Computed values

When Ta$_2$O$_5$-Bi$_2$O$_3$-GeO$_2$ glass (31 mol% Bi$_2$O$_3$ and 23 mol% GeO$_2$, balance Ta$_2$O$_5$) is calculated with r²SCAN+rVV10 (remark: a learned potential made the glass; this method failed its lab check; its conductivities tend to be low), the thermal conductivity (Allen-Feldman, 300 K) is 0.583 W m⁻¹ K⁻¹ and the thermal diffusivity at 300 K is 0.273 mm²/s. When Ta$_2$O$_5$-TiO$_2$-PbO glass (29.9 mol% Ta$_2$O$_5$ and 29.9 mol% PbO, balance TiO$_2$) is calculated with r²SCAN+rVV10 (remark: a learned potential made the glass; this method failed its lab check; its conductivities tend to be low), the thermal conductivity (Allen-Feldman, 300 K) is 0.624 W m⁻¹ K⁻¹ and the thermal diffusivity at 300 K is 0.287 mm²/s. We ran r²SCAN+rVV10 on amorphous Si95Mg5 oxide (remark: a learned potential made the glass; this method failed its lab check; its conductivities tend to be low) and found that its thermal conductivity (Allen-Feldman, 300 K) is 0.964 W m⁻¹ K⁻¹ and its thermal diffusivity at 300 K is 0.581 mm²/s. When Te$_{58}$Ge$_{33}$As$_9$ glass is calculated with r²SCAN+rVV10 (remark: a learned potential made the glass; this method failed its lab check; its conductivities tend to be low), the thermal conductivity (Allen-Feldman, 300 K) is 0.144 W m⁻¹ K⁻¹ and the thermal diffusivity at 300 K is 0.115 mm²/s. When SiO$_2$-CaO-TiO$_2$-B$_2$O$_3$ glass (16.9 mol% CaO, 15.9 mol% TiO$_2$ and 5.8 mol% B$_2$O$_3$, balance SiO$_2$) is calculated with r²SCAN+rVV10 (remark: a learned potential made the glass; the cells have voids; this method failed its lab check; its conductivities tend to be low), the thermal conductivity (Allen-Feldman, 300 K) is 0.805 W m⁻¹ K⁻¹ and the thermal diffusivity at 300 K is 0.439 mm²/s. We ran r²SCAN+rVV10 on Te$_{50}$As$_{26}$Se$_{24}$ glass (remark: a learned potential made the glass; this method failed its lab check; its conductivities tend to be low) and found that its thermal conductivity (Allen-Feldman, 300 K) is 0.131 W m⁻¹ K⁻¹ and its thermal diffusivity at 300 K is 0.107 mm²/s. We ran r²SCAN+rVV10 on C$_{0.72}$H$_{0.28}$ glass (2.498 g/cc) (remark: a learned potential made the glass; the glass is under strong stress; this method failed its lab check; its conductivities tend to be low) and found that its thermal conductivity (Allen-Feldman, 300 K) is 1.73 W m⁻¹ K⁻¹ and its thermal diffusivity at 300 K is 0.889 mm²/s. When amorphous Ge34Se46Te20 is calculated with r²SCAN+rVV10 (remark: a learned potential made the glass; this method failed its lab check; its conductivities tend to be low), the thermal conductivity (Allen-Feldman, 300 K) is 0.140 W m⁻¹ K⁻¹ and the thermal diffusivity at 300 K is 0.111 mm²/s. When Te$_{47}$Ge$_{33}$Se$_{20}$ glass is calculated with r²SCAN+rVV10 (remark: a learned potential made the glass; this method failed its lab check; its conductivities tend to be low), the thermal conductivity (Allen-Feldman, 300 K) is 0.130 W m⁻¹ K⁻¹ and the thermal diffusivity at 300 K is 0.107 mm²/s. We ran r²SCAN+rVV10 on Te$_{40}$Se$_{38}$Sb$_{22}$ glass (remark: a learned potential made the glass; this method failed its lab check; its conductivities tend to be low) and found that its thermal conductivity (Allen-Feldman, 300 K) is 0.156 W m⁻¹ K⁻¹ and its thermal diffusivity at 300 K is 0.127 mm²/s. When amorphous Al46K25Si16Sr13 oxide is calculated with r²SCAN+rVV10 (remark: a learned potential made the glass; this method failed its lab check; its conductivities tend to be low), the thermal conductivity (Allen-Feldman, 300 K) is 0.698 W m⁻¹ K⁻¹ and the thermal diffusivity at 300 K is 0.365 mm²/s. We ran r²SCAN+rVV10 on Si$_{0.69}$Ba$_{0.31}$O$_{0.68}$N$_{0.68}$ glass (remark: a learned potential made the glass; this method failed its lab check; its conductivities tend to be low) and found that its thermal conductivity (Allen-Feldman, 300 K) is 0.623 W m⁻¹ K⁻¹ and its thermal diffusivity at 300 K is 0.350 mm²/s. When BaO-doped ZrO$_2$ glass (19 mol% BaO) is calculated with r²SCAN+rVV10 (remark: a learned potential made the glass; this method failed its lab check; its conductivities tend to be low), the thermal conductivity (Allen-Feldman, 300 K) is 0.813 W m⁻¹ K⁻¹ and the thermal diffusivity at 300 K is 0.358 mm²/s. We ran r²SCAN+rVV10 on amorphous B64H29N7 at 2.025 g/cm³ (remark: a learned potential made the glass; this method failed its lab check; its conductivities tend to be low) and found that its thermal conductivity (Allen-Feldman, 300 K) is 1.03 W m⁻¹ K⁻¹ and its thermal diffusivity at 300 K is 0.426 mm²/s. When ZnO-MgO-Al$_2$O$_3$ glass (29.8 mol% MgO and 10.5 mol% Al$_2$O$_3$, balance ZnO) is calculated with r²SCAN+rVV10 (remark: a learned potential made the glass; this method failed its lab check; its conductivities tend to be low), the thermal conductivity (Allen-Feldman, 300 K) is 0.893 W m⁻¹ K⁻¹ and the thermal diffusivity at 300 K is 0.338 mm²/s. When In$_{0.92}$Zn$_{0.08}$O$_{1.46}$ glass is calculated with r²SCAN+rVV10 (remark: a learned potential made the glass; this method failed its lab check; its conductivities tend to be low), the thermal conductivity (Allen-Feldman, 300 K) is 0.789 W m⁻¹ K⁻¹ and the thermal diffusivity at 300 K is 0.318 mm²/s. We ran r²SCAN+rVV10 on amorphous Ge50Sn15S35 (remark: a learned potential made the glass; this method failed its lab check; its conductivities tend to be low) and found that its thermal conductivity (Allen-Feldman, 300 K) is 0.270 W m⁻¹ K⁻¹ and its thermal diffusivity at 300 K is 0.167 mm²/s. We ran r²SCAN+rVV10 on Si$_{39}$S$_{36}$Ge$_{25}$ glass (remark: a learned potential made the glass; this method failed its lab check; its conductivities tend to be low) and found that its thermal conductivity (Allen-Feldman, 300 K) is 0.320 W m⁻¹ K⁻¹ and its thermal diffusivity at 300 K is 0.205 mm²/s. When HfO$_{1.02}$N$_{0.65}$ glass is calculated with r²SCAN+rVV10 (remark: a learned potential made the glass; this method failed its lab check; its conductivities tend to be low), the thermal conductivity (Allen-Feldman, 300 K) is 0.832 W m⁻¹ K⁻¹ and the thermal diffusivity at 300 K is 0.335 mm²/s. When amorphous Sb50As11Se39 is calculated with r²SCAN+rVV10 (remark: a learned potential made the glass; this method failed its lab check; its conductivities tend to be low), the thermal conductivity (Allen-Feldman, 300 K) is 0.171 W m⁻¹ K⁻¹ and the thermal diffusivity at 300 K is 0.128 mm²/s. We ran r²SCAN+rVV10 on amorphous Si58C19H16O7 at 2.457 g/cm³ (remark: a learned potential made the glass; this method failed its lab check; its conductivities tend to be low) and found that its thermal conductivity (Allen-Feldman, 300 K) is 0.726 W m⁻¹ K⁻¹ and its thermal diffusivity at 300 K is 0.379 mm²/s. We ran r²SCAN+rVV10 on Al$_2$O$_3$-Nb$_2$O$_5$-TeO$_2$ glass (25.2 mol% Al$_2$O$_3$ and 7.3 mol% Nb$_2$O$_5$, balance TeO$_2$) (remark: a learned potential made the glass; this method failed its lab check; its conductivities tend to be low) and found that its thermal conductivity (Allen-Feldman, 300 K) is 0.627 W m⁻¹ K⁻¹ and its thermal diffusivity at 300 K is 0.296 mm²/s. We ran r²SCAN+rVV10 on amorphous In18Sb6Se76 (remark: a learned potential made the glass; this method failed its lab check; its conductivities tend to be low) and found that its thermal conductivity (Allen-Feldman, 300 K) is 0.169 W m⁻¹ K⁻¹ and its thermal diffusivity at 300 K is 0.124 mm²/s. When amorphous Ge22Sb10Se39Te29 is calculated with r²SCAN+rVV10 (remark: a learned potential made the glass; this method failed its lab check; its conductivities tend to be low), the thermal conductivity (Allen-Feldman, 300 K) is 0.132 W m⁻¹ K⁻¹ and the thermal diffusivity at 300 K is 0.108 mm²/s. We ran r²SCAN+rVV10 on Hf$_{0.78}$Si$_{0.22}$O$_2$ glass (remark: a learned potential made the glass; this method failed its lab check; its conductivities tend to be low) and found that its thermal conductivity (Allen-Feldman, 300 K) is 0.704 W m⁻¹ K⁻¹ and its thermal diffusivity at 300 K is 0.301 mm²/s. We ran r²SCAN+rVV10 on Al$_2$O$_3$-B$_2$O$_3$-MgO glass (33.6 mol% Al$_2$O$_3$ and 30.3 mol% B$_2$O$_3$, balance MgO) (remark: a learned potential made the glass; this method failed its lab check; its conductivities tend to be low) and found that its thermal conductivity (Allen-Feldman, 300 K) is 1.05 W m⁻¹ K⁻¹ and its thermal diffusivity at 300 K is 0.462 mm²/s. We ran r²SCAN+rVV10 on Ga$_2$O$_3$-doped SnO$_2$ glass (16.3 mol% Ga$_2$O$_3$) (remark: a learned potential made the glass; this method failed its lab check; its conductivities tend to be low) and found that its thermal conductivity (Allen-Feldman, 300 K) is 0.840 W m⁻¹ K⁻¹ and its thermal diffusivity at 300 K is 0.338 mm²/s. We ran r²SCAN+rVV10 on amorphous Hf70Al30 oxynitride with 50% N (remark: a learned potential made the glass; this method failed its lab check; its conductivities tend to be low) and found that its thermal conductivity (Allen-Feldman, 300 K) is 0.772 W m⁻¹ K⁻¹ and its thermal diffusivity at 300 K is 0.317 mm²/s. When BaO-HfO$_2$-Ta$_2$O$_5$ glass (30.5 mol% HfO$_2$ and 13 mol% Ta$_2$O$_5$, balance BaO) is calculated with r²SCAN+rVV10 (remark: a learned potential made the glass; this method failed its lab check; its conductivities tend to be low), the thermal conductivity (Allen-Feldman, 300 K) is 0.489 W m⁻¹ K⁻¹ and the thermal diffusivity at 300 K is 0.253 mm²/s. We ran r²SCAN+rVV10 on Si$_{0.33}$C$_{0.67}$ glass (2.208 g/cc) (remark: a learned potential made the glass; this method failed its lab check; its conductivities tend to be low) and found that its thermal conductivity (Allen-Feldman, 300 K) is 0.977 W m⁻¹ K⁻¹ and its thermal diffusivity at 300 K is 0.561 mm²/s. When In$_2$O$_3$-Ga$_2$O$_3$-SnO$_2$-ZnO glass (15.5 mol% SnO$_2$, 12.1 mol% ZnO and 10.3 mol% Ga$_2$O$_3$, balance In$_2$O$_3$) is calculated with r²SCAN+rVV10 (remark: a learned potential made the glass; this method failed its lab check; its conductivities tend to be low), the thermal conductivity (Allen-Feldman, 300 K) is 0.770 W m⁻¹ K⁻¹ and the thermal diffusivity at 300 K is 0.311 mm²/s. We ran r²SCAN+rVV10 on Si$_{0.91}$Sr$_{0.09}$O$_{0.47}$N$_{0.96}$ glass (remark: a learned potential made the glass; this method failed its lab check; its conductivities tend to be low) and found that its thermal conductivity (Allen-Feldman, 300 K) is 1.07 W m⁻¹ K⁻¹ and its thermal diffusivity at 300 K is 0.541 mm²/s.